[r2SCAN+U] triclinic Ni₂CoSbO₆ in P1: bandgap pressure coefficient αP = -5.9 meV/GPa, computed volume deformation potential of the band gap aV = 1.14 eV, computed dE_g^dir/d ln V = 1.36 eV, volume scaling exponent of the magnetic moment = 0.09, B = 194 GPa
[r2SCAN+rVV10] rhombohedral RhTe₆Br₃ in R3̄c: bandgap pressure coefficient αP = -60.7 meV/GPa, computed volume deformation potential of the band gap aV = 1.39 eV, computed dE_g^dir/d ln V = 0.35 eV, B = 22.9 GPa
[r2SCAN+rVV10] tetragonal SrCaTe₄ in P4/nbm: bandgap pressure coefficient αP = -20.4 meV/GPa, computed volume deformation potential of the band gap aV = 0.78 eV, computed dE_g^dir/d ln V = 1.79 eV, B = 38.3 GPa
[r2SCAN+rVV10] monoclinic RbAgAu₂S₂ in C2/m: bandgap pressure coefficient αP = -98.7 meV/GPa, computed volume deformation potential of the band gap aV = 1.80 eV, computed dE_g^dir/d ln V = 2.86 eV, B = 18.2 GPa
[r2SCAN+rVV10] CuSO3 in C2/m: bandgap pressure coefficient αP = 17.4 meV/GPa, computed volume deformation potential of the band gap aV = -0.43 eV, computed dE_g^dir/d ln V = -0.22 eV, volume scaling exponent of the magnetic moment = -0.05, B = 24.5 GPa
[r2SCAN] orthorhombic LaBi₂TaO₇ in Imma: bandgap pressure coefficient αP = 7.9 meV/GPa, computed volume deformation potential of the band gap aV = -1.10 eV, computed dE_g^dir/d ln V = -0.54 eV, B = 138 GPa
[r2SCAN] CoSbS3 in Pnma: bandgap pressure coefficient αP = -54.2 meV/GPa, computed volume deformation potential of the band gap aV = 2.46 eV, computed dE_g^dir/d ln V = 2.26 eV, B = 45.5 GPa
[r2SCAN+rVV10] tetragonal Rb₄SeS in P4/mmm: bandgap pressure coefficient αP = 110 meV/GPa, computed volume deformation potential of the band gap aV = -1.93 eV, computed dE_g^dir/d ln V = -1.81 eV, B = 17.5 GPa
[r2SCAN+rVV10] triclinic LiC₅H₃O₂N₄·2H₂O in P1: bandgap pressure coefficient αP = -100 meV/GPa, computed volume deformation potential of the band gap aV = 1.94 eV, B = 19.4 GPa
[r2SCAN] orthorhombic BaPd₃F₉ in C222₁: bandgap pressure coefficient αP = 8.2 meV/GPa, computed volume deformation potential of the band gap aV = -0.29 eV, computed dE_g^dir/d ln V = -0.81 eV, volume scaling exponent of the magnetic moment = -0.27, B = 35.6 GPa
[r2SCAN] orthorhombic scandium orthoarsenate in Cmcm: bandgap pressure coefficient αP = 7.2 meV/GPa, computed volume deformation potential of the band gap aV = -0.58 eV, computed dE_g^dir/d ln V = -0.13 eV, B = 79.8 GPa
[r2SCAN+rVV10] trigonal Mg₂Al₂Te₂Se₃ in P3̄m1: bandgap pressure coefficient αP = -47.9 meV/GPa, computed volume deformation potential of the band gap aV = 1.55 eV, computed dE_g^dir/d ln V = 0.70 eV, B = 32.3 GPa
[r2SCAN+U] orthorhombic lithium cobalt arsenate in Pnma: bandgap pressure coefficient αP = -10.6 meV/GPa, computed volume deformation potential of the band gap aV = 0.99 eV, computed dE_g^dir/d ln V = 0.99 eV, volume scaling exponent of the magnetic moment = 0.04, B = 93.1 GPa
[r2SCAN+rVV10] orthorhombic C₄H₇NO₂S in P2₁2₁2₁: bandgap pressure coefficient αP = 28.3 meV/GPa, computed volume deformation potential of the band gap aV = -0.54 eV, computed dE_g^dir/d ln V = 0.69 eV, B = 19.1 GPa
[r2SCAN] orthorhombic Ag₂HgSiO₄ in Fmm2: bandgap pressure coefficient αP = 5.9 meV/GPa, computed volume deformation potential of the band gap aV = -0.52 eV, computed dE_g^dir/d ln V = -2.32 eV, B = 88.2 GPa
[r2SCAN+rVV10] Y2SnSe4 in Fd-3m: bandgap pressure coefficient αP = -100 meV/GPa, computed volume deformation potential of the band gap aV = 5.09 eV, computed dE_g^dir/d ln V = 3.51 eV, B = 50.8 GPa